DFT results

* Fe (elemental iron) (space group Fm-3m): DFT (r2SCAN) DOS near E_F (about ±0.2 eV) 1.490 states/eV per atom, average electron speed at the Fermi level 4.009 10⁵ m/s
* CdHgS2 (space group P-4m2), +2% uniaxial strain along [110], other dimensions held: PBE0@PBE calculated electronic band gap 1.80 eV
* Rb2CdSe2O6 (space group R-3m): revTPSS electron band mass 0.64 m₀
* Sr3CrN3 (space group P6_3/m), uniaxial strain ∥ [0001]: +1%: DFT-LDA calculated electronic band gap 0.00 eV
* L12 Pt3Sn (space group Pm-3m): DFT (PBE) DOS near E_F (about ±0.2 eV) 0.298 states/eV per atom, average electron speed at the Fermi level 2.996 10⁵ m/s, arithmetic mean of the Voigt and Reuss shear moduli 59.84 GPa, VRH Young's modulus 163.2 GPa, elastic modulus C11 265.6 GPa, elastic modulus C12 166.0 GPa
* Ru5Mo (space group P-3m1), on the lattice of Ru5Co: DFT (PBE) calculated electronic band gap 0.00 eV
* perovskite-type LaRh3B, uniaxial strain ∥ [001]: +2.25%: DFT (PBEsol) (remark: without LO-TO splitting) top zone-centre optical mode 504 cm⁻¹
* Pb6S5Se (space group P-3m1): DFT-LDA calculated electronic band gap 0.00 eV
* MgHfSc2 (space group Pmm2), pressure: 8 GPa: DFT (PBEsol) volume per atom 20.1 A^3/atom
* ZrSSe (space group P3m1): PBE+D3(BJ) arithmetic mean of the Voigt and Reuss shear moduli 27.49 GPa, VRH Young's modulus 66.75 GPa, elastic modulus C11 125.3 GPa, elastic modulus C12 25.32 GPa, elastic modulus C13 9.85 GPa
* Ta4AlSiC2 (space group Pm), at 20 GPa: DFT (PBE) DOS near E_F (about ±0.2 eV) 0.340 states/eV per atom
* W2MoO9 (space group P-3m1): DFT (PBEsol) formation energy from the elements -2.11 eV per atom